DFT results

* SnTiF₆ in P1, No. 1: DD-r2SCANH with spin-orbit coupling theoretical energy band gap 6.04 eV
* Y₃CaO₂N₂ in P4/mmm, No. 123: DFT (r2SCAN) heat of formation -2.56 eV/atom
* Ti₄Gd₃SrO₁₂ in Pm, No. 6: DFT (r2SCAN) maximum magnetic moment on an individual atom 6.83 μB, saturation magnetization 0.89 T, magnitude of the spin polarisation of the Fermi-level density of states 100 %, E(lowest non-FM order) − E(FM) -22 meV per magnetic atom
* PtSe in P4₂/mmc, No. 131: r2SCAN+D4 net magnetic moment μ 0.00 Bohr magnetons per atom